First-principles data

1. Ge-Ge bond-breaking step in germanium etching by aqueous F⁻ (cluster model GeH(OH)2-GeH3), 3 extra explicit H2O, [etchant] = 1 M, associative pathway: r2SCAN-D4/SMD//B3LYP-D4 (remark: this method missed its lab check) ΔG(TS4) vs. separated reactants (H transfer, 25 °C) 96.3 kJ/mol, Gibbs free energy of the product complex relative to the separated reactants at 25 °C 21.6 kJ/mol
2. Ir(211) with adsorbed BHF2: optB88-vdW//rev-vdW-DF2 (remark: the same calculation in rev-vdW-DF2 missed its lab check; some starts fell apart, so it may be short-lived) adsorbate binding energy (negative = attractive) -0.29 eV, ΔE_form with HF, BH3 and H2 gases as the energy reference -3.29 eV
3. Si(001)-(2×1):H surface, apart from the reacting sites, reaction SiH2Cl* + H* → SiH2* + HCl(g) (elimination from an adsorbed fragment; the group's Cl leaves with the other site's H, and its Si atom bonds to that site) at neighbouring atoms of two dimers in one row (Si-SiH2Cl and Si-H), 2.36 nm² simulation cell: rev-vdW-DF2//r2SCAN+rVV10 (remark: not checked against measurements) Ea (relative to the path's starting point) 2.66 eV, reverse barrier from the adsorbed products 0.91 eV, overall energy barrier including desorption (largest rise from any state to a later one) 2.66 eV
4. a-In–Ga–Zn–O with cation ratio In:Ga:Zn = 2:1:2, O vacancy (charge +1; the missing O was bonded to 2 In and 1 Ga; nearest metals In at 1.7 Å, In at 2.1 Å, Ga at 2.1 Å, Ga at 3.2 Å and Zn at 3.4 Å): HSE06 hybrid DFT (remark: not checked against measurements; a learned potential made the glass; it may ionize in a larger cell) energy relative to the average of the two neighboring charge states (positive if this form is never stable) 0.61 eV